Calculated properties

the reaction 2 NiCp(NO)(g) + 3/2 [AlCl3]2(g) + 15/2 H2(g) → Ni2Al3(s) + 2 CpH(g) + N2(g) + 9 HCl(g) + 2 H2O(g)
functional: ωB97M-V with measured sublimation enthalpies and rev-vdW-DF2's formation energy of the solid
remark: this method missed its lab check
reaction enthalpy at 298 K: 0.37 eV

reaction Ti(N(CH3)2)4(g) + 7 AlH3(N(CH3)3)(g) → Al3Ti(s) + 4 AlH2(N(CH3)2)(g) + 7 N(CH3)3(g) + 13/2 H2(g)
functional: ωB97M(2) with measured sublimation enthalpies and rev-vdW-DF2's formation energy of the solid
remark: the same calculation in ωB97M-V missed its lab check
reaction enthalpy at 298 K: 2.42 eV